We ran r2SCAN+rVV10 on bis(cyclopentadienyl)ruthenium adsorbed on Ru(0001) with O adatoms occupying 25% of the hcp hollow sites in a (2×2) array (1.01 nm² periodic slab model) and found that its shortest distance from the molecule's C to the surface's Ru is 2.37 Å, its elongation of the molecule's most stretched C-H bond on adsorption is 5 % and its net Bader charge of the adsorbed molecule is 0.10 e.